Q: What does r²SCAN give for La₃AuSnS₇ [P6₃, No. 173]?
A: The maximum polar-mode LO frequency ω_LO is 396 cm⁻¹.

Task: estimate the r²SCAN result for zinc tantalate [P321, No. 150].
Answer: maximum polar-mode LO frequency ω_LO 842 cm⁻¹